First-principles data

According to r²SCAN+rVV10, the reaction Al(iBu)3 → C12H26Al* + H* (by C-H scission; Al(iBu)3 = triisobutylaluminium) at a full inhibitor layer of butanethiol (bound by BuSH → C4H9S* + ½ H2; 6.1 per nm²), less one molecule per cell, on bare W(110) surface (1.48 nm² cell) (remark: an unconfirmed saddle; the reference layer relaxed to a lower form) has a reacting C···H separation at the transition state of 1.61 angstrom, a reacting H···W separation at the transition state of 1.83 angstrom and a reacting C···W separation at the transition state of 2.47 angstrom.
According to r²SCAN+rVV10, the reaction Al(iBu)3 → C12H26Al* + H* (by C-H scission; Al(iBu)3 = triisobutylaluminium) at a full inhibitor layer of butanethiol (bound by BuSH → C4H9S* + ½ H2; 5.9 per nm²), less one molecule per cell, on bare Mo(110) surface (1.54 nm² cell) (remark: an unconfirmed saddle) has a reacting C···H separation at the transition state of 1.62 angstrom, a reacting H···Mo separation at the transition state of 2.13 angstrom and a reacting C···Mo separation at the transition state of 2.49 angstrom.
At the r²SCAN+rVV10 level, the reaction Ru(tmm)(CO)3 → C7H5O3Ru* + H* (by C-H scission; Ru(tmm)(CO)3 = tricarbonyl(trimethylenemethane)ruthenium) at a full inhibitor layer of (dimethylamino)trimethylsilane (bound by SiMe3(NMe2) → SiC5H14N* + ½ H2; 2.0 per nm²), less one molecule per cell, on bare Rh(111) surface (0.99 nm² cell) (remark: r2SCAN+rVV10's magnetism here may be an artefact) shows a reacting C···H separation at the transition state of 1.54 angstrom, a reacting H···Rh separation at the transition state of 1.60 angstrom and a reacting C···Rh separation at the transition state of 2.02 angstrom.
At the r²SCAN+rVV10 level, the reaction Rh(acac)3 → C15H20O6Rh* + H* (by C-H scission; Rh(acac)3 = tris(acetylacetonato)rhodium) at a full inhibitor layer of aniline (bound by aniline → C6H6N* + ½ H2; 1.9 per nm²), less one molecule per cell, on bare Ru(0001) (1.57 nm² cell) shows a reacting C···H separation at the transition state of 1.43 angstrom, a reacting H···Ru separation at the transition state of 1.72 angstrom and a reacting C···Ru separation at the transition state of 2.28 angstrom.
At the r²SCAN+rVV10 level, the reaction Hf(NMe2)4 → C8H23HfN4* + H* (by C-H scission, on the surface's metal atoms; Hf(NMe2)4 = tetrakis(dimethylamido)hafnium) at a full inhibitor layer of 3-hexyne (bound by hexyne → C6H9* + ½ H2; 3.2 per nm²), less one molecule per cell, on bare cubic TaN(100), distorted (1.54 nm² cell) (remark: an unconfirmed saddle; its electronic state is in doubt; the ideal slab's distortion is peculiar to this cell) shows a reacting C···H separation at the transition state of 2.14 angstrom, a reacting H···Ta separation at the transition state of 1.85 angstrom and a reacting C···Ta separation at the transition state of 3.65 angstrom.
At the r²SCAN+rVV10 level, the reaction Ru(tmm)(CO)3 → C7H5O3Ru* + H* (by C-H scission; Ru(tmm)(CO)3 = tricarbonyl(trimethylenemethane)ruthenium) at a full inhibitor layer of 3-hexyne (bound by hexyne → C6H9* + ½ H2; 3.0 per nm²), less one molecule per cell, on bare Pt(111) (1.67 nm² cell) shows a reacting C···H separation at the transition state of 1.55 angstrom, a reacting H···Pt separation at the transition state of 1.64 angstrom and a reacting C···Pt separation at the transition state of 2.02 angstrom.
According to r²SCAN+rVV10, the reaction Ru(EtCp)2 → C14H17Ru* + H* (by C-H scission, on the surface's metal atoms; Ru(EtCp)2 = bis(ethylcyclopentadienyl)ruthenium) at a full inhibitor layer of diethyl disulfide (bound by Et2S2 → 2 C2H5S*; 2.8 per nm²), less one molecule per cell, on bare TiN(100) (1.78 nm² cell) has a reacting C···H separation at the transition state of 1.76 angstrom, a reacting H···Ti separation at the transition state of 1.99 angstrom and a reacting C···Ti separation at the transition state of 2.21 angstrom.
According to r²SCAN+rVV10, the reaction Hf(NMe2)4 → C8H23HfN4* + H* (by C-H scission; Hf(NMe2)4 = tetrakis(dimethylamido)hafnium) at a full inhibitor layer of aniline (bound by aniline → aniline*; 1.3 per nm²), less one molecule per cell, on bare Ir(111) surface (1.59 nm² cell) has a reacting C···H separation at the transition state of 1.45 angstrom, a reacting H···Ir separation at the transition state of 1.63 angstrom and a reacting C···Ir separation at the transition state of 2.29 angstrom.
At the r²SCAN+rVV10 level, the reaction Ru(EtCp)2 → C14H17Ru* + H* (by C-H scission; Ru(EtCp)2 = bis(ethylcyclopentadienyl)ruthenium) at a full inhibitor layer of (dimethylamino)trimethylsilane (bound by SiMe3(NMe2) → SiC5H14N* + ½ H2; 2.0 per nm²), less one molecule per cell, on bare Cu(100) surface (1.01 nm² cell) shows a reacting C···H separation at the transition state of 1.67 angstrom, a reacting H···Cu separation at the transition state of 1.74 angstrom and a reacting C···Cu separation at the transition state of 3.16 angstrom.